SnGeO<sub>4</sub> in Cmmm, #65 was studied in HSE06, on the structure from rev-vdW-DF2, where its HSE06 electronic dielectric constant equals 4.04.

Within HSE06, on the structure from r²SCAN, Bi<sub>2</sub>Si<sub>2</sub>O<sub>7</sub> in C2/m, #12 is found to have a HSE06 electronic dielectric constant of 3.82.